{"formula": "Ga-Zn-O in the amorphous phase (Ga:Zn at. ratio 2:1)", "case": "O atom (neighbours Ga at 1.88 Å (which has 3 O), Ga at 1.89 Å (4 O), Zn at 2.09 Å (4 O); 3.22 Å from the defect) at an O vacancy (charge +1; the missing O was bonded to 2 Ga and 1 Zn; nearest metals Ga at 1.9 Å, Zn at 2.3 Å, Ga at 2.4 Å, Ga at 2.9 Å and Ga at 3.3 Å)", "xc": "HSE06 on r2SCAN geometries", "remark": "a learned potential made the glass; this form is never the stable one in HSE06", "net s spin on the atom (in its PAW sphere) [electrons]": 0.004, "net p spin on the atom (in its PAW sphere) [electrons]": 0.051}
{"formula": "amorphous InGaZnO4 of low density (5.24 g/cm³)", "case": "Ga atom (neighbours O at 1.84, 1.85, 1.89 and 1.97 Å; nearest metal In at 3.06 Å; 1.76 Å from the defect) at an O vacancy (charge +1; the missing O was bonded to 2 Ga and 1 Zn; nearest metals Ga at 1.8 Å, Ga at 1.8 Å, Zn at 2.2 Å, Ga at 3.2 Å and In at 3.4 Å)", "xc": "r2SCAN meta-GGA", "remark": "a learned potential made the glass; this form is never the stable one in HSE06", "net s spin on the atom (in its PAW sphere) [electrons]": 0.017, "net p spin on the atom (in its PAW sphere) [electrons]": 0.025, "net d spin on the atom (in its PAW sphere) [electrons]": 0.011}
{"formula": "amorphous 5:1:6 indium-gallium-zinc oxide", "case": "In atom (neighbours O at 2.11, 2.12, 2.13, 2.15 and 2.25 Å; nearest metal Zn at 2.99 Å; 2.02 Å from the defect) at an O vacancy holding one H (charge 0; as H on metal; the missing O was bonded to 2 In and 2 Zn; nearest metals In at 1.8 Å, In at 2.0 Å, In at 2.5 Å, Zn at 2.5 Å and Zn at 2.8 Å)", "xc": "HSE06 on r2SCAN geometries", "remark": "a learned potential made the glass; it may ionize in a larger cell; this form is never the stable one in HSE06", "net s spin on the atom (in its PAW sphere) [electrons]": 0.031, "net p spin on the atom (in its PAW sphere) [electrons]": 0.031, "net d spin on the atom (in its PAW sphere) [electrons]": 0.012}
{"formula": "In-Ga-O in the amorphous phase (In:Ga at. ratio 1:2)", "case": "O atom (neighbours Ga at 1.94 Å (which has 5 O), Ga at 2.10 Å (6 O), In at 2.25 Å (5 O), In at 2.28 Å (3 O); 2.38 Å from the defect) at an O vacancy holding one H (charge 0; as H on metal; the missing O was bonded to 2 In and 1 Ga; nearest metals Ga at 1.8 Å, In at 2.2 Å, In at 2.3 Å, Ga at 3.0 Å and Ga at 3.4 Å)", "xc": "LAK on r2SCAN geometries", "remark": "a learned potential made the glass; this form is never the stable one in HSE06", "net s spin on the atom (in its PAW sphere) [electrons]": 0.003, "net p spin on the atom (in its PAW sphere) [electrons]": 0.043}
{"formula": "In-Zn-O in the amorphous phase (In:Zn at. ratio 1:3)", "case": "O atom (neighbours Zn at 1.96 Å (which has 3 O), Zn at 1.98 Å (4 O), Zn at 2.05 Å (4 O), Zn at 2.18 Å (4 O); 2.46 Å from the defect) at an O vacancy (charge +1; the missing O was bonded to 4 Zn; nearest metals Zn at 1.9 Å, Zn at 2.1 Å, Zn at 2.3 Å, Zn at 2.4 Å and Zn at 3.4 Å)", "xc": "LAK on r2SCAN geometries", "remark": "a learned potential made the glass; the structure isn't a minimum in HSE06; it may ionize in a larger cell; this form is never the stable one in HSE06", "net s spin on the atom (in its PAW sphere) [electrons]": 0.008, "net p spin on the atom (in its PAW sphere) [electrons]": 0.043}
{"formula": "amorphous 5:1:3 indium-gallium-zinc oxide", "case": "In atom (neighbours O at 2.09, 2.11, 2.12, 2.13 and 2.32 Å; nearest metal Zn at 2.97 Å; 2.2 Å from the defect) at an O vacancy (charge +1; the missing O was bonded to 2 In, 1 Ga and 1 Zn; nearest metals Ga at 2.1 Å, In at 2.2 Å, In at 2.5 Å, Zn at 2.5 Å and In at 3.5 Å)", "xc": "r2SCAN meta-GGA", "remark": "a learned potential made the glass; the structure isn't a minimum in HSE06; it may ionize in a larger cell; this form is never the stable one in HSE06", "net s spin on the atom (in its PAW sphere) [electrons]": 0.012, "net p spin on the atom (in its PAW sphere) [electrons]": 0.013, "net d spin on the atom (in its PAW sphere) [electrons]": 0.007}
{"formula": "Ga-Zn-O in the amorphous phase (Ga:Zn at. ratio 5:1)", "case": "Ga atom (neighbours O at 1.82, 1.87, 1.92 and 1.98 Å; nearest metal Ga at 2.84 Å; 1.67 Å from the defect) at an O vacancy (charge +1; the missing O was bonded to 3 Ga; nearest metals Ga at 1.7 Å, Ga at 1.7 Å, Ga at 1.9 Å, Ga at 3.2 Å and Zn at 3.3 Å)", "xc": "HSE06 on r2SCAN geometries", "remark": "a learned potential made the glass; this form is never the stable one in HSE06", "net s spin on the atom (in its PAW sphere) [electrons]": 0.031, "net p spin on the atom (in its PAW sphere) [electrons]": 0.032, "net d spin on the atom (in its PAW sphere) [electrons]": 0.014}
{"formula": "amorphous 1:2:1 indium-gallium-zinc oxide", "case": "O atom (neighbours Ga at 1.88 Å (which has 3 O), In at 2.10 Å (6 O), In at 2.24 Å (6 O); 3.44 Å from the defect) at an O vacancy (charge +1; the missing O was bonded to 1 In, 1 Ga and 1 Zn; nearest metals Ga at 1.9 Å, Zn at 2.0 Å, In at 2.9 Å, Ga at 3.1 Å and Ga at 3.2 Å)", "xc": "LAK on r2SCAN geometries", "remark": "a learned potential made the glass; this form is never the stable one in HSE06", "net s spin on the atom (in its PAW sphere) [electrons]": 0.006, "net p spin on the atom (in its PAW sphere) [electrons]": 0.071}
{"formula": "amorphous 1:4:1 indium-gallium-zinc oxide", "case": "In atom (neighbours O at 2.04, 2.08, 2.09, 2.13 and 2.16 Å; nearest metal Ga at 2.89 Å; 4.88 Å from the defect) at an O vacancy (charge +1; the missing O was bonded to 1 In, 1 Ga and 1 Zn; nearest metals Ga at 1.7 Å, In at 2.0 Å, Zn at 2.5 Å, Ga at 3.2 Å and Ga at 3.5 Å)", "xc": "HSE06 on r2SCAN geometries", "remark": "a learned potential made the glass; this form is never the stable one in HSE06", "net s spin on the atom (in its PAW sphere) [electrons]": 0.002, "net p spin on the atom (in its PAW sphere) [electrons]": 0.001, "net d spin on the atom (in its PAW sphere) [electrons]": 0.001}
{"formula": "amorphous Ga2O3", "case": "O atom (neighbours Ga at 1.89 Å (which has 5 O), Ga at 1.89 Å (4 O), Ga at 1.94 Å (4 O); 2.77 Å from the defect) at an O vacancy (charge +1; the missing O was bonded to 3 Ga; nearest metals Ga at 1.7 Å, Ga at 2.1 Å, Ga at 2.4 Å, Ga at 2.6 Å and Ga at 3.3 Å)", "xc": "LAK on r2SCAN geometries", "remark": "a learned potential made the glass; this form is never the stable one in HSE06", "net s spin on the atom (in its PAW sphere) [electrons]": 0.008, "net p spin on the atom (in its PAW sphere) [electrons]": 0.055}
{"formula": "amorphous 1:1:2 indium-gallium-zinc oxide", "case": "Zn atom (neighbours O at 1.97, 1.98, 2.01 and 2.01 Å; nearest metal Zn at 2.87 Å; 5.08 Å from the defect) at an O vacancy (charge +1; the missing O was bonded to 2 Ga and 1 Zn; nearest metals Ga at 1.9 Å, Zn at 2.6 Å, Ga at 2.9 Å, Zn at 3.1 Å and Zn at 3.2 Å)", "xc": "LAK on r2SCAN geometries", "remark": "a learned potential made the glass; this form is never the stable one in HSE06", "net s spin on the atom (in its PAW sphere) [electrons]": 0.004, "net p spin on the atom (in its PAW sphere) [electrons]": 0.003, "net d spin on the atom (in its PAW sphere) [electrons]": 0.002}
{"formula": "In-Zn-O in the amorphous phase (In:Zn at. ratio 2:1)", "case": "In atom (neighbours O at 2.15, 2.16, 2.18, 2.19 and 2.24 Å; nearest metal Zn at 3.00 Å; 3.81 Å from the defect) at an O vacancy (charge +1; the missing O was bonded to 3 In and 1 Zn; nearest metals In at 1.8 Å, In at 2.2 Å, Zn at 2.2 Å, In at 2.8 Å and In at 3.6 Å)", "xc": "LAK on r2SCAN geometries", "remark": "a learned potential made the glass; it may ionize in a larger cell; this form is never the stable one in HSE06", "net s spin on the atom (in its PAW sphere) [electrons]": 0.002, "net p spin on the atom (in its PAW sphere) [electrons]": 0.000, "net d spin on the atom (in its PAW sphere) [electrons]": 0.000}
{"formula": "amorphous In-Ga-Zn oxide (In:Ga:Zn = 1:3:2)", "case": "Ga atom (neighbours O at 1.81, 1.85 and 1.87 Å; H at 1.84 Å; nearest metal Zn at 2.83 Å; 1.79 Å from the defect) at an O vacancy holding one H (charge 0; as H on metal; the missing O was bonded to 2 Ga and 1 Zn; nearest metals Ga at 1.8 Å, Ga at 1.9 Å, Zn at 2.6 Å, Ga at 3.5 Å and Zn at 3.6 Å)", "xc": "HSE06 on r2SCAN geometries", "remark": "a learned potential made the glass; this form is never the stable one in HSE06", "net s spin on the atom (in its PAW sphere) [electrons]": 0.047, "net p spin on the atom (in its PAW sphere) [electrons]": 0.050, "net d spin on the atom (in its PAW sphere) [electrons]": 0.011}
{"formula": "Ga-Zn-O in the amorphous phase (Ga:Zn at. ratio 1:1)", "case": "Ga atom (neighbours O at 1.77, 1.88, 1.90 and 1.92 Å; nearest metal Ga at 2.79 Å; 2.38 Å from the defect) at an O vacancy holding two H (charge +1; as two H on metals; the missing O was bonded to 2 Ga and 1 Zn; nearest metals Ga at 2.0 Å, Zn at 2.0 Å, Ga at 2.4 Å, Zn at 3.1 Å and Ga at 3.2 Å)", "xc": "LAK on r2SCAN geometries", "remark": "a learned potential made the glass; the structure isn't a minimum in HSE06; this form is never the stable one in HSE06", "net s spin on the atom (in its PAW sphere) [electrons]": -0.001, "net p spin on the atom (in its PAW sphere) [electrons]": -0.001, "net d spin on the atom (in its PAW sphere) [electrons]": 0.001}
{"formula": "In-Zn-O in the amorphous phase (In:Zn at. ratio 1:5)", "case": "Zn atom (neighbours O at 1.90 and 1.93 Å; nearest metal Zn at 2.69 Å; 2.02 Å from the defect) at an O vacancy (charge +1; the missing O was bonded to 1 In and 4 Zn; nearest metals Zn at 2.0 Å, Zn at 2.0 Å, Zn at 2.0 Å, In at 2.5 Å and Zn at 2.7 Å)", "xc": "r2SCAN meta-GGA", "remark": "a learned potential made the glass; it may ionize in a larger cell; this form is never the stable one in HSE06", "net s spin on the atom (in its PAW sphere) [electrons]": 0.028, "net p spin on the atom (in its PAW sphere) [electrons]": 0.027, "net d spin on the atom (in its PAW sphere) [electrons]": 0.011}
{"formula": "Ga-Zn-O in the amorphous phase (Ga:Zn at. ratio 1:5)", "case": "O atom (neighbours Zn at 1.96 Å (which has 4 O), Zn at 1.97 Å (4 O), Zn at 2.03 Å (3 O), Zn at 2.07 Å (4 O); 5.45 Å from the defect) at an O vacancy holding one H (charge 0; as H on metal; the missing O was bonded to 1 Ga and 2 Zn; nearest metals Ga at 1.6 Å, Zn at 2.1 Å, Zn at 2.9 Å, Zn at 3.1 Å and Zn at 3.5 Å)", "xc": "LAK on r2SCAN geometries", "remark": "a learned potential made the glass; this form is never the stable one in HSE06", "net s spin on the atom (in its PAW sphere) [electrons]": 0.006, "net p spin on the atom (in its PAW sphere) [electrons]": 0.047}
{"formula": "amorphous In-Ga oxide (In:Ga = 1:5)", "case": "Ga atom (neighbours O at 1.86, 1.89 and 1.89 Å; nearest metal Ga at 2.80 Å; 1.6 Å from the defect) with the most spin in its sphere at an O vacancy (charge +1; the missing O was bonded to 3 Ga; nearest metals Ga at 1.6 Å, Ga at 1.8 Å, Ga at 2.1 Å, Ga at 3.2 Å and Ga at 3.9 Å)", "xc": "LAK on r2SCAN geometries", "remark": "a learned potential made the glass; this form is never the stable one in HSE06", "net s spin on the atom (in its PAW sphere) [electrons]": 0.083, "net p spin on the atom (in its PAW sphere) [electrons]": 0.096, "net d spin on the atom (in its PAW sphere) [electrons]": 0.012}
{"formula": "amorphous In-Ga-Zn oxide (In:Ga:Zn = 3:1:1)", "case": "In atom (neighbours O at 2.06, 2.13, 2.14, 2.16 and 2.31 Å; nearest metal Zn at 3.05 Å; 4.32 Å from the defect) at an O vacancy (charge +1; the missing O was bonded to 2 In and 2 Zn; nearest metals Zn at 1.7 Å, In at 2.1 Å, Zn at 2.3 Å, In at 2.4 Å and In at 3.8 Å)", "xc": "LAK on r2SCAN geometries", "remark": "a learned potential made the glass; it may ionize in a larger cell; this form is never the stable one in HSE06", "net s spin on the atom (in its PAW sphere) [electrons]": 0.003, "net p spin on the atom (in its PAW sphere) [electrons]": 0.002, "net d spin on the atom (in its PAW sphere) [electrons]": 0.001}
{"formula": "amorphous 2:1:2 indium-gallium-zinc oxide", "case": "Ga atom (neighbours O at 1.82, 1.86 and 1.89 Å; nearest metal Zn at 2.57 Å; 4.32 Å from the defect) with the most spin in its sphere at an O vacancy holding one H (charge 0; as H on metal; the missing O was bonded to 2 In and 2 Zn; nearest metals Zn at 1.9 Å, In at 2.1 Å, In at 2.3 Å, Zn at 2.4 Å and Ga at 2.7 Å)", "xc": "r2SCAN meta-GGA", "remark": "a learned potential made the glass; it may ionize in a larger cell; this form is never the stable one in HSE06", "net s spin on the atom (in its PAW sphere) [electrons]": 0.124, "net p spin on the atom (in its PAW sphere) [electrons]": 0.116, "net d spin on the atom (in its PAW sphere) [electrons]": 0.002}
{"formula": "amorphous Ga-Zn oxide (Ga:Zn = 1:2)", "case": "H atom (neighbours Zn at 1.62 Å (which has 3 O), Zn at 1.89 Å (3 O), Zn at 2.24 Å (4 O); nearest O at 2.62 and 2.66 Å) at an O vacancy holding one H (charge 0; as H on metal; the missing O was bonded to 1 Ga and 3 Zn; nearest metals Zn at 1.7 Å, Zn at 1.9 Å, Zn at 2.3 Å, Ga at 2.7 Å and Zn at 3.3 Å)", "xc": "r2SCAN meta-GGA", "remark": "a learned potential made the glass; this form is never the stable one in HSE06", "net s spin on the atom (in its PAW sphere) [electrons]": 0.006}
{"formula": "amorphous In-Ga-Zn oxide (In:Ga:Zn = 3:1:2)", "case": "In atom (neighbours O at 2.07, 2.10, 2.14 and 2.22 Å; nearest metal Zn at 3.23 Å; 2.11 Å from the defect) at an O vacancy (charge +1; the missing O was bonded to 2 In and 1 Ga; nearest metals Ga at 1.7 Å, In at 2.1 Å, In at 2.4 Å, Ga at 3.4 Å and Zn at 3.5 Å)", "xc": "LAK on r2SCAN geometries", "remark": "a learned potential made the glass; this form is never the stable one in HSE06", "net s spin on the atom (in its PAW sphere) [electrons]": 0.027, "net p spin on the atom (in its PAW sphere) [electrons]": 0.020, "net d spin on the atom (in its PAW sphere) [electrons]": 0.005}